Formula  Symmetry  Method  Remark  Result  experiment
YSc3Ga2  Immm  r2SCAN meta-GGA  -  plasma frequency 1.48 eV; rms Fermi velocity 1.99 ×10⁵ m/s; resistivity times mean free path 49.3 ×10⁻¹⁶ Ω m²; lowest plasma frequency 0.73 eV; highest plasma frequency 1.83 eV; resistivity times mean free path along best axis 36.4 ×10⁻¹⁶ Ω m²  -
PtCu2Au  Cmmm  r2SCAN meta-GGA  -  permittivity at 633 nm (ε1) -11; permittivity at 633 nm (ε2) 22  -
BaAgCd2  Cmcm  r2SCAN meta-GGA  -  mean Bader charge (Ba) 1.19 e; mean Bader charge (Ag) -0.61 e; mean Bader charge (Cd) -0.29 e  -
LaCmZr2O7  Imma  r2SCAN meta-GGA  -  volume 14 Å³/atom  -
CaPtAl6  P4/mmm  r2SCAN meta-GGA  -  formation energy -0.5 eV/atom  -
Co2Pt  Pnma  r2SCAN meta-GGA  -  elastic constant (C11) 377 GPa; elastic constant (C12) 181 GPa; elastic constant (C13) 104 GPa; elastic constant (C22) 303 GPa; elastic constant (C23) 178 GPa; elastic constant (C33) 366 GPa  -
Ca2LaGa4  Immm  r2SCAN meta-GGA  -  resistivity times mean free path along worst axis 69.5 ×10⁻¹⁶ Ω m²  -
KTl2NpF8  I-4m2  r2SCAN meta-GGA  -  sizes of spin moments (with spin-orbit coupling, Np) 1.71 μB; net spin moment (with spin-orbit coupling) 1.88 μB per formula unit  -
Ca2ScNi9  R-3m  r2SCAN meta-GGA  -  states at the Fermi level per eV per atom of its element (Ca 3d) 0.18; states at the Fermi level per eV per atom of its element (Sc 3d) 0.33; states at the Fermi level per eV per atom of its element (Ni 3d) 0.65  -
TaNiPt2  I4/mmm  r2SCAN meta-GGA  -  bulk modulus 276 GPa  -
Sr8AuSb5  I-4  r2SCAN+rVV10  -  hole mass (in the ab plane) 1.1 m_e; hole mass (along c) 1.3 m_e  -
NaBa4Ga2B8O18Br3  P4_2nm  r2SCAN meta-GGA  -  mean Bader basin volume (Na) 10.2 Å³; mean Bader basin volume (Ba) 24.9 Å³; mean Bader basin volume (Ga) 8.8 Å³; mean Bader basin volume (B) 1.4 Å³; mean Bader basin volume (O) 15.0 Å³; mean Bader basin volume (Br) 36.4 Å³  -
KSi2N3  Cmc2_1  r2SCAN meta-GGA  -  mean Bader basin volume (K) 14.6 Å³; mean Bader basin volume (Si) 3.3 Å³; mean Bader basin volume (N) 15.3 Å³  -
Ni2Zn3  P4/mmm  r2SCAN meta-GGA  -  interband ε2 (3 eV) 8.8; interband ε2 (5 eV) 7.5  -
HfNi4Ag  F-43m  r2SCAN meta-GGA  metallic, and in good metals electrons carry most of the heat  bulk over shear modulus 2.08; longitudinal sound speed 5.35 km/s; transverse sound speed 2.90 km/s; mean sound speed 3.23 km/s; Debye temperature 411 K; minimum lattice thermal conductivity 1.1 W/(m K)  -
InSbSe2  R-3m  r2SCAN+rVV10  -  electrons per atom (filled shells, Se 4p) 4.4; band centre from the Fermi level (filled shells, Se 4p) -3.80 eV  -
Rb4KPu3O12  I4/m  r2SCAN+U  -  formation energy -2.4 eV/atom  -
Fe6NiRh  Cmmm  r2SCAN meta-GGA  -  absorption of a small sphere in water (400 to 700 nm) 14 μm²/μm³; absorption of a small sphere in water (700 to 1350 nm) 5.2 μm²/μm³  -
La2MgIr3Si4  P-4m2  r2SCAN meta-GGA  -  states at Fermi level with spin-orbit coupling 0.54 per eV per atom; cohesive energy with spin-orbit coupling 5.63 eV/atom  -
TiZn12  I4/mmm  r2SCAN meta-GGA  -  volume 14 Å³/atom  -
LiEu2RuO6  P2_1/c  r2SCAN meta-GGA  -  energy above hull 0.0 meV/atom; cohesive energy 5.30 eV/atom; density 7.26 g/cm³  -
KPbAcO3  P2_1/m  r2SCAN+rVV10 shifted to the HSE06 gap  -  refractive index at 589 nm (at 14° from a) 2.06; refractive index at 589 nm (at 10° from c) 2.16; refractive index at 589 nm (along b) 2.18  -
ScMn3Ni8  P3m1  r2SCAN meta-GGA  -  formation energy -0.3 eV/atom  -
Zr2AlGe3  Amm2  r2SCAN meta-GGA  -  elastic constant (C11) 233 GPa; elastic constant (C12) 100 GPa; elastic constant (C13) 62.4 GPa; elastic constant (C22) 225 GPa; elastic constant (C23) 58.0 GPa; elastic constant (C33) 171 GPa  -
SrY3Fe4O12  Pm  r2SCAN+U  -  electrons per atom (filled shells, Y 4d) 1.2; band centre from the Fermi level (filled shells, Y 4d) -3.41 eV; electrons per atom (filled shells, Fe 3d) 5.7; band centre from the Fermi level (filled shells, Fe 3d) -5.93 eV; electrons per atom (filled shells, O 2p) 5.1; band centre from the Fermi level (filled shells, O 2p) -2.87 eV  -
KTlRhF6  P312  r2SCAN meta-GGA  -  electrons per atom (filled shells, Rh 4d) 6.8; band centre from the valence band top (filled shells, Rh 4d) -2.74 eV; electrons per atom (filled shells, F 2p) 5.6; band centre from the valence band top (filled shells, F 2p) -4.06 eV  -
nickel (Ni)  I4/mmm  r2SCAN meta-GGA  elastically unstable  density 9.18 g/cm³  Ni (cubic, Fm-3m): density 8.9 g/cm³ (293 K)
CaAu8Al2  C2/m  r2SCAN meta-GGA  -  reflectance (450 nm) 63 %; reflectance (550 nm) 69 %; reflectance (633 nm) 70 %; reflectance (650 nm) 70 %  -
PuHfCl6  C2/m  r2SCAN+rVV10  -  volume 27 Å³/atom  -
Hf7B6CN2  Cmmm  r2SCAN meta-GGA  -  plasma frequency 3.33 eV; rms Fermi velocity 4.36 ×10⁵ m/s; resistivity times mean free path 21.5 ×10⁻¹⁶ Ω m²; lowest plasma frequency 1.84 eV; highest plasma frequency 4.01 eV; resistivity times mean free path along best axis 15.7 ×10⁻¹⁶ Ω m²  -
C10H12O4  P2_1  r2SCAN+rVV10  -  electron effective mass 31.00 m_e  -
Ti2NbNi  P4/mmm  r2SCAN meta-GGA  -  colour CIELAB (L*) 80; colour CIELAB (a*) 3; colour CIELAB (b*) 5; colour CIELAB (C*) 6  -